DFT results

Task: estimate the LAK result for Mg6SeSTe4 (space group Cm, no. 8) (remark: doubtful: it includes the strain energy of another functional's geometry).
Answer: energy of mixing from Mg3STe2 and Mg3SeTe2 in the Imm2 structure 0.528 meV/atom